First-principles data

- aqueous cleavage of the Si-O bond of Si(CH3)2(OH)-OH (a cluster model of a low-k organosilicate) by OH⁻, with 3 extra explicit water molecules and 1 M etchant, via an associative route: ωB97M-V/SMD//B3LYP-D4 (remark: this method missed its lab check) Gibbs energy barrier at 25 °C (largest rise from the reactants or any minimum reached first) 61.7 kJ/mol, log10 of the Eyring rate per bond in s⁻¹ (25 °C, 1 mol/L of etchant) 2.0, log10 of the second-order Eyring rate constant per bond in L mol⁻¹ s⁻¹ (25 °C, dilute limit) 2.0
- Si–H oxidation in Si(GeH3)2(SiH3)–H (SiGe cluster model) by H2O2(aq), alternative to the lowest reaction path found, via single-step oxidation, 3 extra explicit waters, c(etchant) = 1 mol/L: LC-ωPBE-D3(BJ)/SMD//B3LYP-D4 (remark: this method missed its lab check) Gibbs energy barrier at 25 °C (largest rise from the reactants or any minimum reached first) 167.9 kJ/mol
- Ge–Si bond cleavage in GeH2(SiH3)-SiH3 (a cluster model of SiGe) by HF2⁻ in aqueous solution, no explicit water beyond the model, etchant concentration 1 mol·L⁻¹, direct mechanism, no adduct formed: r²SCAN-D4/SMD//B3LYP-D4 (remark: this method missed its lab check; with so few waters the barrier may be far off; ωB97M-V's barriers for Ge and SiGe are far above those from measured etch rates) Gibbs energy barrier at 25 °C (largest rise from the reactants or any minimum reached first) 137.7 kJ/mol, log10 of the Eyring rate per bond in s⁻¹ (25 °C, 1 mol/L of etchant) -11.3
- the aqueous cleavage of the Si-O bond of Si(OH)2-O in the ring Si(OH)2O(SiH2O)4 (a cluster model of SiO2) by OH⁻ with N(CH3)4⁺, 3 further explicit waters, etchant at 1 mol/L, its parts already together, associative path: r²SCAN-D4/SMD//B3LYP-D4 (remark: this method missed its lab check) Gibbs energy barrier at 25 °C (largest rise from the reactants or any minimum reached first) 63.8 kJ/mol, log10 of the Eyring rate per bond in s⁻¹ (25 °C, 1 mol/L of preassociated etchant) 1.6
- the aqueous oxidation of the Si-H bond of SiH3-H by H2O2 with HF, 3 further explicit waters, etchant at 1 mol/L, its parts already together, an alternative to the lowest path found, multistep oxidation: LC-ωPBE-D3(BJ)/SMD//B3LYP-D4 (remark: this method missed its lab check) Gibbs energy barrier at 25 °C (largest rise from the reactants or any minimum reached first) 156.8 kJ/mol
- the aqueous cleavage of the Si-O bond of Si(OH)F2-OSiH3 (a cluster model of SiO2) by OH⁻, no further explicit waters, etchant at 1 mol/L, associative path: r²SCAN-D4/SMD//B3LYP-D4 (remark: this method missed its lab check; with so few waters the barrier may be far off) Gibbs energy barrier at 25 °C (largest rise from the reactants or any minimum reached first) 69.9 kJ/mol, log10 of the Eyring rate per bond in s⁻¹ (25 °C, 1 mol/L of etchant) 0.6
- HF-induced splitting of Si(OH)2F-GeH3 (SiGe model cluster) at its Si–Ge bond under aqueous conditions, with 3 extra explicit water molecules and 1 M etchant, via an associative route: PBE0-D3(BJ)/SMD//B3LYP-D4 (remark: this method missed its lab check; ωB97M-V's barriers for Ge and SiGe are far above those from measured etch rates) Gibbs energy barrier at 25 °C (largest rise from the reactants or any minimum reached first) 63.7 kJ/mol, log10 of the Eyring rate per bond in s⁻¹ (25 °C, 1 mol/L of etchant) 1.6
- Si–Si bond-breaking reaction between water and SiF3-Si(SiH3)(GeH3)2 (a cluster representing SiGe) under aqueous conditions, pure water, 3 explicit water molecules added, via the associative pathway: PBE0-D3(BJ)/SMD//B3LYP-D4 (remark: this method missed its lab check) Gibbs energy barrier at 25 °C (largest rise from the reactants or any minimum reached first) 71.3 kJ/mol, log10 of the Eyring rate per bond in s⁻¹ (25 °C, in pure water) 0.3
- reaction of water with Ge(OH)3-OSiH3 (SiGe oxide cluster model) that breaks the Ge–O bond in aqueous solution, 1 further explicit water, in pure water, an alternative to the lowest path found, associative path: PBE0-D3(BJ)/SMD//B3LYP-D4 (remark: this method missed its lab check) Gibbs energy barrier at 25 °C (largest rise from the reactants or any minimum reached first) 77.4 kJ/mol
- aqueous cleavage of the Si-Si bond of SiH(OH)-SiH2 in the ring SiH(OH)(SiH2)5 (a cluster model of amorphous silicon) by water, 3 additional explicit water molecules, pure water, associative pathway, not the lowest one found: r²SCAN-D4/SMD//B3LYP-D4 (remark: this method missed its lab check; the vibrations don't confirm a saddle) Gibbs energy barrier at 25 °C (largest rise from the reactants or any minimum reached first) 87.5 kJ/mol
- HF-induced splitting of Zr(OH)3-OZr(OH)3 (ZrO2 model cluster) at its Zr–O bond under aqueous conditions, 6 further explicit waters, etchant at 1 mol/L, a second alternative to the lowest path found, a path on which the metal first binds the new group: ωB97M-V/C-PCM//B3LYP-D4 (remark: this method missed its lab check; the metal has fewer neighbors than in many solids, so may react far more easily than its film; the metal may hold too few waters; ωB97M-V's barriers on metals are below measured ones; forms with a further bridge, which can be much lower, were left out) Gibbs energy barrier at 25 °C (largest rise from the reactants or any minimum reached first) 77.9 kJ/mol
- H3PO4-assisted hydrolysis of the Si–H bond in SiF3-H in aqueous solution, with 3 extra explicit water molecules and 1 M etchant, via an associative route: ωB97M-V/SMD//B3LYP-D4 (remark: this method missed its lab check) Gibbs energy barrier at 25 °C (largest rise from the reactants or any minimum reached first) 72.8 kJ/mol, log10 of the Eyring rate per bond in s⁻¹ (25 °C, 1 mol/L of etchant) 0.0, log10 of the second-order Eyring rate constant per bond in L mol⁻¹ s⁻¹ (25 °C, dilute limit) 0.0
- the aqueous cleavage of the Si-N bond of Si(NH2)2(OH)-N(SiH3)2 (a cluster model of silicon nitride) by HO2⁻ (keeping its O-O bond), 3 further explicit waters, etchant at 1 mol/L, an alternative to the lowest path found, associative path: ωB97M-V/SMD//B3LYP-D4 (remark: this method missed its lab check; ωB97M-V's Si-N barriers are far below those from measured etch rates) Gibbs energy barrier at 25 °C (largest rise from the reactants or any minimum reached first) 56.4 kJ/mol
- water-induced Si–Cl bond scission in the Si(SiH3)3–Cl cluster model of post-halogen-etch Si in aqueous media, no explicit water beyond the model, etchant concentration 1 mol·L⁻¹, direct mechanism, no adduct formed: LC-ωPBE-D3(BJ)/SMD//B3LYP-D4 (remark: this method missed its lab check) Gibbs energy barrier at 25 °C (largest rise from the reactants or any minimum reached first) 113.4 kJ/mol, log10 of the Eyring rate per bond in s⁻¹ (25 °C, in pure water) -7.1
- hydrolysis of the Si-O bond of a Si(C2H5)(CH3)2-OSiH3 model cluster (silylated oxide or low-k film) under acidic attack by H3O⁺ in aqueous solution, with 3 extra explicit water molecules and 1 M etchant, via an associative route other than the lowest route identified: ωB97M-V/C-PCM//B3LYP-D4 (remark: this method missed its lab check; probably too high, as the hydronium must stay beside the bond) Gibbs energy barrier at 25 °C (largest rise from the reactants or any minimum reached first) 97.7 kJ/mol
- aqueous AlCl2(H2O)-OAl(OH)2(H2O) + HF + H3O⁺ reaction (Al–O cleavage, Al2O3 cluster model), reactants plus 3 explicit H2O, preformed etchant complex conc. 1 M, incoming group attaches to the metal first: PBE0-D3(BJ)/SMD//B3LYP-D4 (remark: this method missed its lab check; the metal has fewer neighbors than in many solids, so may react far more easily than its film; the metal may hold too few waters; ωB97M-V's barriers on metals are below measured ones; forms with a further bridge, which can be much lower, were left out) Gibbs energy barrier at 25 °C (largest rise from the reactants or any minimum reached first) 37.4 kJ/mol, log10 of the Eyring rate per bond in s⁻¹ (25 °C, 1 mol/L of preassociated etchant) 6.2